DFT results

Compound & Symmetry & System & Method & Remark & Result \\
\hline
intermetallic LiZrPdGa & F-43m, #216 & at the lattice parameters of LiZrPdAl & PBEsol+SOC & - & calculated energy band gap 0.8 eV \\
LaTiPt2Zn & I-4m2 & +2.25% biaxial strain in the (100) plane, other dimensions held & LDA & - & calculated energy band gap 0.0 eV \\
YSc3Cu4 & P4/mmm & on the lattice of YSc3Pd4 & AM05 & - & average DOS within approximately ±0.2 eV of the Fermi level 0.666 states/eV per atom \\
EuRhSi & P4/nmm & - & HSE06 & doubtful: it relaxed to a cell whose proportions differ from the given one's by over 8% & compression modulus 40 GPa \\
Pb3Sn2SeTe4 & R-3m & -0.8% biaxial strain in the (11-20) plane & HSE06 & - & calculated energy band gap 0.6 eV \\
Mg3Zr2 & R-3m & +3% biaxial strain in the (0001) plane, other dimensions held & r²SCAN & without LO-TO splitting & top zone-centre optical mode 236 cm^-1 \\
intermetallic MnRh$_{2}$Ga & Fm-3m, #225 & uniaxial strain ∥ [001]: +1.5% & HSE06 & - & total magnetic moment per atom 1.2 Bohr magnetons per atom \\
lanthanum nickel indium carbide La$_{2}$NiInC & P4/mmm, #123 & - & PET-OMat-S (machine-learned potential) & - & compression modulus 76 GPa \\
intermetallic BaScPd$_{2}$Ga$_{2}$ & P-3m1, #164 & at the lattice parameters of BaYPd$_{2}$Ga$_{2}$ & optB88-vdW & - & calculated energy band gap 0.0 eV \\
TiSi$_{4}$C$_{5}$ & R3m, #160 & - & r²SCAN & - & ΔH$_{f}$ -0.3 eV per atom \\
Ga$_{4}$P$_{2}$AsSb & P3m1, #156 & at the lattice parameters of Al$_{4}$P$_{2}$AsSb & r²SCAN & - & wavenumber of the lowest-lying optical phonon at the Brillouin zone centre (negative if imaginary) 45.58 cm^-1 \\
Ca$_{2}$GeSe$_{3}$ & P-3m1, #164 & - & r²SCAN & without LO-TO splitting & top zone-centre optical mode 258 cm^-1 \\
GaSb$_{3}$Se$_{4}$Te$_{2}$ & R3m, #160 & - & LDA & - & average DOS within approximately ±0.2 eV of the Fermi level 0.106 states/eV per atom \\
ScSiTe$_{3}$ & P-31m, #162 & - & PET-OMat-S+D3(BJ) (machine-learned potential) & without LO-TO splitting & top zone-centre optical mode 497 cm^-1 \\
titanium silver hydride Ti$_{2}$AgH$_{2}$ & I4/mmm, #139 & at the lattice parameters of Ti$_{2}$FeH$_{2}$ & r²SCAN & without LO-TO splitting & top zone-centre optical mode 1504 cm^-1 \\
orthorhombic CaGeO$_{3}$ perovskite & - & uniaxial strain ∥ [001]: +0.5% & PBEsol & - & E$_{strain}$ 0.200 meV/atom; uniaxial stress (+ tensile, − compressive) 1.237 GPa \\